Simulation summary

According to LDA, the (110) surface plane of TiVGe₂Si₂ (F222) (slab thickness = 8.2 Å) has a density of states within about 0.2 eV of the Fermi level of 0.744 states/eV per atom.
According to LDA, the (112̄0) surface plane of titanium(II) sulfide (TiS) (P6̄m2) (slab thickness = 11.3 Å) has a density of states within about 0.2 eV of the Fermi level of 0.864 states/eV per atom.
According to PW91, a (111)-oriented slab of platinum (Pt) (thickness ~14 Å, Cu replacing the outermost Pt atoms) has a density of states within about 0.2 eV of the Fermi level of 1.148 states/eV per atom.
According to PBE, a (0001)-oriented slab of AgMg₃ (thickness ~12 Å, Cd replacing the outermost Ag atoms) (remark: doubtful) has a density of states within about 0.2 eV of the Fermi level of 0.342 states/eV per atom.